| Crystal | Space group | Case | Theory | Result |
|---|---|---|---|---|
| LiCrSi2O6 | C2/c | - | r²SCAN+U | volumetric mass density 3.43 g/cm3; energy above the convex hull of competing phases -8 meV/atom |
| LiMgInF6 (lithium magnesium indium fluoride) | #149 | - | DFT (r2SCAN) | magnetic moment per atom 0.00 μB/atom |
| Li2GeF6 | #162 | - | r²SCAN+rVV10 | effective hole mass mh* along the direction of largest mass 22.86 m_0; VB1–VB2 splitting at the VBM 0.18 eV; minimum energy separation to the next conduction band for states near the CBM 5.00 eV; smallest separation ΔE_min to the next band for near-edge hole states 0.00 eV |
| OsAl | Pm-3m | (111) surface | DFT (r2SCAN) | WF 4.91 eV |